Calculated properties

PBEsol+U run on orthorhombic perovskite NaO3U, substitutional nitrogen on the oxygen site (NO) (4-fold site), 1 of 24 replaced (remark: doubtful) finished: computed largest spacing between adjacent energy levels near the Fermi level = 2.350 eV